| Crystal | Space group | Case | Theory | Remark | Calculated band-gap energy [eV] |
|---|---|---|---|---|---|
| Ni3Mg2P | P6_3/mmc | - | PBEsol+DMFT | - | 0.0 |
| HgZn5Se6 | P1 | - | GW (G₀W₀@r2SCAN) | - | 1.3 |
| PdRbF6(11-20) surface | R-3m | t_film = 3.9 Å | HSE03 | - | 0.0 |
| Cu2Y2O5(010) surface | C2/m | t_film = 5.8 Å | GGA-PBEsol | doubtful: the gap is so narrow that the bands may be crossed or inverted | 0.1 |
| KAsH | P1 | - | r2SCAN50 | - | 4.4 |
| InCu3Au2 | P-62m | - | HSE03 | - | 0.0 |
| AmOCl | P4/nmm | - | HSE | doubtful | 2.1 |
| CdAgCuSiS2Te2 | C2 | - | HSE | - | 1.1 |
| CoFeSi(10-10) surface | P-62m | t_film = 10.1 Å | HSE | - | 0.0 |
| NbZr2Hf2N5(110) surface | I4mm | t_film = 6.7 Å | HSE | - | 0.0 |
| PdCs2S2(010) surface | Immm | t_film = 11.0 Å | mTASK | - | 1.2 |
| Li4Bi4SeS3 | Cm | - | LAK | - | 0.0 |
| ThS2(311) surface | Fm-3m | t_film = 11.9 Å | PBEsol+SOC | - | 2.0 |
| Au2Sc2Mg(100) surface | P4/mbm | t_film = 11.5 Å | r²SCAN | - | 0.0 |
| Al4MgSr(10-10) surface | P6/mmm | t_film = 4.0 Å | HSEsol | - | 0.0 |
| PtB(10-10) surface | P-3m1 | t_film = 15.9 Å | HSE | - | 0.0 |